With DFT (PBE), we obtain for a Cl dopant on a Se site (Cl_Se) in orthorhombic PbSnSSe [Pmm2] (1 out of 8) a substitution energy of -0.21 eV.